Computed values

Compound; Symmetry; Method; Bulk modulus B [GPa]
PrRhIn4; Pmma; r2SCAN+rVV10; 86
Cr2VTe4; C2/m; DFT (r2SCAN); 52
AgZn2AlSe4; I-42m, no. 121; DFT (r2SCAN); 63
alpha-magnesium pyrovanadate; -; DFT (r2SCAN); 102
Hf5C4O; C2/m; DFT (r2SCAN); 240
Cd4Te2SeS; I-42m, no. 121; r2SCAN+rVV10; 50
Rh2TeO6; Pnnm, no. 58; r2SCAN+U; 210
LiScTeSe; P3m1, no. 156; DFT (r2SCAN); 41
Ca2TaMoO6; P21/c, no. 14; r2SCAN+U; 174
Mn3Cr2Si3O12; Ia-3d; r2SCAN+U; 169
ordered AlAs0.5P0.5; I-42d, no. 122; r2SCAN+rVV10; 85
Ta8Os; I4/mmm, no. 139; r2SCAN+rVV10; 228